Simulation summary

PET-OMat-S+D3(BJ) (machine-learned potential) predicts that orthorhombic perovskite SnCdO3 (uniaxial [010] strain of +1.5%) has a strain energy of 1.724 meV atom⁻¹ and a uniaxial tensile stress (negative in compression) of 2.889 GPa.
r2SCAN gives Ta2BaLi2O7 in I4/mmm (uniaxial [110] strain of +1.5%) a strain energy of 2.094 meV atom⁻¹ and a uniaxial tensile stress (negative in compression) of 3.850 GPa.
PBE+D3(BJ) predicts that HfZrSSe3 in P3m1 (+0.75% biaxial strain in the (0001) plane) has a strain energy of 1.118 meV atom⁻¹ and an average in-plane stress (tensile positive) of 1.048 GPa.
PET-OMAD-S (machine-learned potential) predicts that Ti2ZrHfO8 in Pm (+4.5% shear, axes [100] and [010]) has a strain energy of 2.074 meV atom⁻¹ and a shearing stress of 0.824 GPa.
PBEsol gives Ga3AlAs4 in Pm (-1% biaxial strain in the (001) plane) a strain energy of 2.447 meV atom⁻¹ and an average in-plane stress (tensile positive) of -1.698 GPa.
PBEsol gives AlInN2 in P3m1 (+1% biaxial strain in (0001), no Poisson relaxation) a strain energy of 2.891 meV atom⁻¹ and an average in-plane stress (tensile positive) of 3.597 GPa.
EAM (force field) gives B2 AlNi in Pm-3m (ε_biax = +0.75% in the (111) plane) a strain energy of 1.403 meV atom⁻¹ and an average in-plane stress (tensile positive) of 2.600 GPa.
rigid-ion Morse (force field) predicts that tetragonal TiBaO3 in P4mm (uniaxial [100] strain of +1%) (remark: doubtful) has a strain energy of 0.512 meV atom⁻¹ and a uniaxial tensile stress (negative in compression) of 1.271 GPa.
r2SCAN gives Ti3Lu4O12 in R-3 (ε_biax = -2% in the (0001) plane) a strain energy of 12.50 meV atom⁻¹ and an average in-plane stress (tensile positive) of -8.724 GPa.
PW91 predicts that antiperovskite Ca3SbN (uniaxial [110] strain of +1%) has a strain energy of 0.739 meV atom⁻¹ and a uniaxial tensile stress (negative in compression) of 1.135 GPa.
GFN1-xTB (tight binding) predicts that GeBi4Te7 in P-3m1 (+2.25% shear, axes [1-100] and [0001]) has a strain energy of 1.691 meV atom⁻¹ and a shearing stress of 0.932 GPa.
r2SCAN predicts that Sn3SeTe2 in C2/m (uniaxial [010] strain of +1.6%) has a strain energy of 1.234 meV atom⁻¹ and a uniaxial tensile stress (negative in compression) of 0.824 GPa.